the reaction Co(tmeda)* → Co* + tmeda* on Si-terminated CoSi2(111) precovered with 2.7 Co per nm², 1.12 nm² cell, tmeda: tetramethylethylenediamine | harmonic transition-state theory on rev-vdW-DF2 (remark: this method missed its lab check on clean surfaces' barriers; the barrier may be far too high, as the path may not begin at the reactant's lowest pose) | log10 k_fwd (s⁻¹) at 200 °C 0.6 | log10 k_fwd (s⁻¹) at 300 °C 2.9 | log10 k_fwd (s⁻¹) at 400 °C 4.5 | log10 of the reverse reaction rate per site in s⁻¹ at unit coverages and 300 °C 3.2
CH3CHO* dissociation to CH3CO* + H* on Ni-terminated δ-Ni2Si(100) (cell axes ordered b < a < c) | harmonic transition-state theory on RPBE//rev-vdW-DF2 | log10 k_fwd (s⁻¹) at 200 °C 10.1 | log10 k_fwd (s⁻¹) at 300 °C 10.5 | log10 k_fwd (s⁻¹) at 400 °C 10.8 | log10 of the reverse reaction rate per site in s⁻¹ at unit coverages and 300 °C 9.2 | log10 of the reactive sticking probability at 300 °C -3.5
reaction CHCHCHCH(CH)O* + O* → CHCHCHCH(C)O* + OH* on the Mo(111) surface | harmonic transition-state theory on RPBE//rev-vdW-DF2 | log10 of the forward rate coefficient in s⁻¹ per surface site at 200 °C, for unit coverages of the reactants 5.2 | log10 of the forward rate coefficient in s⁻¹ per surface site at 300 °C, for unit coverages of the reactants 6.6 | log10 of the forward rate coefficient in s⁻¹ per surface site at 400 °C, for unit coverages of the reactants 7.6 | log10 of the reverse reaction rate per site in s⁻¹ at unit coverages and 300 °C 4.0
ring-opening step cyclo[CCCCHCHCH]* -> CCHCHCHCC* on the Ru(10-15) surface | harmonic transition-state theory on r²SCAN+rVV10//rev-vdW-DF2 (remark: the same calculation in rev-vdW-DF2 missed its lab check on barriers; no saddle, as the path falls straight to the products) | log10 k_fwd (s⁻¹) at 200 °C 7.5 | log10 k_fwd (s⁻¹) at 300 °C 8.4 | log10 k_fwd (s⁻¹) at 400 °C 9.1 | 300 °C reverse rate constant, log10(k/s⁻¹) -1.7